Calculated properties

According to DFT (r2SCAN), a Rh substitutional on Co in Sn4CoSc [Fmmm] (1 out of 4) has a substitution energy of -1.46 eV. At the hybrid DFT (HSE06) level, a Zn substitutional on Ag in AgAuZr2 [I4/mmm] (1 out of 8) shows a substitution energy of -0.53 eV. According to DFT-PBEsol, a Hg substitutional on Al (5-fold site) in Al2Cu3CoTi2 [Pm] (1 out of 8) has a substitution energy of 1.07 eV. According to TM, Sn substituting for Mg in Mg3RhPd2Ga3 [P-62m] (1 in 9) (remark: doubtful: it includes the strain energy of another functional's geometry) has a substitution energy of -0.01 eV. According to DFT (r2SCAN), a Mn substitutional on Ir in InIrCa2N [P4/mmm] (1 out of 6) has a substitution energy of -0.02 eV. At the DFT-PBEsol level, a Sc substitutional on Ti in Cr4TaTi [F-43m] (1 out of 4) shows a substitution energy of 0.62 eV. At the DFT-PBEsol level, a Sn substitutional on Ga in wurtzite gallium phosphide [P6_3mc] (1 out of 18) shows a substitution energy of 1.72 eV. At the DFT-PBEsol level, a P substitutional on C in In2Y6C [Fm-3m] (1 out of 4) shows a substitution energy of -0.69 eV. According to hybrid DFT (HSE06), V substituting for Mo (next to 4 Mo and 4 Nb) in Nb2WMo4 [R3m] (1 in 16) (remark: doubtful: it includes the strain energy of another functional's geometry) has a substitution energy of 0.03 eV. At the DFT-PBEsol level, an Al substitutional on Si (site 3 of 10) in Si5C [Cm] (1 out of 30) shows a substitution energy of 0.01 eV. According to BEEF-vdW, a Pt substitutional on Ta in M-type lutetium tantalate [C2/c] (1 out of 4) has a substitution energy of 10.21 eV. According to rev-vdW-DF2, a Pb substitutional on Nb in L12 Ru3Nb (1 out of 8) (remark: doubtful: it includes the strain energy of another functional's geometry) has a substitution energy of 2.76 eV. At the PET-MAD-S 1.6 (machine-learned potential) level, Li substituting for Ag in Ca3Ag2Zn [C2/m] (1 in 8) shows a substitution energy of 0.54 eV. At the BEEF-vdW level, an As substitutional on O (next to 4 Cu) in Cu2Ag2O3 [Fddd] (1 out of 12) (remark: doubtful: it includes the strain energy of another functional's geometry) shows a substitution energy of 1.64 eV. According to DFT-PBEsol, an As substitutional on Te (site 3 of 3) in a sheet of Zr2HfSe3Te3 (1 out of 9) has a substitution energy of 0.83 eV. At the hybrid DFT (HSE06) level, Fe substituting for Co in YTi2Co2 [I4/mmm] (1 in 10) shows a substitution energy of 1.31 eV. At the DFT (LDA) level, N substituting for P (site 3 of 4) in AlB3P4 [R3m] (1 in 16) (remark: doubtful: it includes the strain energy of another functional's geometry) shows a substitution energy of -3.05 eV. According to hybrid DFT (HSE06), a Fe substitutional on Ni in Al6Cu2AgNi [P3m1] (1 out of 4) has a substitution energy of 1.45 eV. At the DFT (r2SCAN) level, an As substitutional on Sn (site 2 of 3) in Sn7Pd5 [I4mm] (1 out of 21) shows a substitution energy of 0.44 eV. According to PET-OMat-S (machine-learned potential), a Ta substitutional on Pt (site 2 of 2) in Pt3VTe8 [P-3m1] (1 out of 9) (remark: doubtful: it includes the strain energy of another functional's geometry) has a substitution energy of 1.40 eV. According to DFT (r2SCAN), a vanadium substitutional on Mo in CrMoNbTa [F-43m] (1 out of 8) has a substitution energy of 0.31 eV. At the DFT-PBEsol level, an In substitutional on Ni in Ni2BaAs2O8 [R-3] (1 out of 8) shows a substitution energy of -0.72 eV. At the DFT (r2SCAN) level, Si substituting for Ga in In2GaAs2Sb [P-3m1] (1 in 4) shows a substitution energy of 0.64 eV. According to PET-MAD-S 1.6 (machine-learned potential), a Ge substitutional on Ga (site 1 of 3) in Ga3In4P6As [R3m] (1 out of 9) has a substitution energy of 1.25 eV. At the vdW-DF3-opt2 level, a Sc substitutional on Ca in ordered Ba0.5Sr0.25Ca0.25 [F-43m] (1 out of 8) (remark: doubtful: it includes the strain energy of another functional's geometry) shows a substitution energy of 1.01 eV. According to vdW-DF2, Ga substituting for Sn (site 3 of 6) in AuCuSn2 [P1] (1 in 12) (remark: doubtful: it includes the strain energy of another functional's geometry) has a substitution energy of -0.17 eV. According to DFT (LDA), a Sb substitutional on Cu in Cu2SiS3 [Cmc2_1] (1 out of 12) (remark: doubtful: it includes the strain energy of another functional's geometry) has a substitution energy of 2.88 eV. At the optPBE-vdW level, a Zn substitutional on Cu in Cu3Na2KP2 [R-3m] (1 out of 12) shows a substitution energy of 0.55 eV. According to hybrid DFT (HSE06), Ga substituting for Zn in La3Pd4Zn4 [C2/m] (1 in 12) has a substitution energy of -0.46 eV. At the DFT-PBEsol level, a Ti substitutional on Sc (site 1 of 3) in scandium(III) sulfide (Sc2S3) [R-3] (1 out of 12) shows a substitution energy of 1.63 eV. According to DFT-PBEsol, C substituting for O (next to 4 Ca) in Ca2Ta2O7 [Fd-3m] (1 in 28) has a substitution energy of 9.39 eV. According to DFT-PBEsol, a Sc substitutional on Y in Co3Y2Ge [R-3m] (1 out of 8) has a substitution energy of -0.36 eV.